DFT results

compound, symmetry, method, remark, maximum zone-center phonon frequency (no LO-TO splitting) [cm^-1]
HfMoCN, "P3m1, trigonal", PBEsol, without LO-TO splitting, 717